[LAK on r²SCAN geometries] amorphous multicomponent oxide with In, Ga and Zn cations in a mole ratio of 1:3:2, O atom (bonded to 1 Ga and 2 Zn at 1.81 to 1.94 Å), sample 3, generated by quenching, no defect introduced (remark: such values missed their lab check; a learned potential made the glass): oxygen-17 quadrupolar coupling C_Q = 4.66 MHz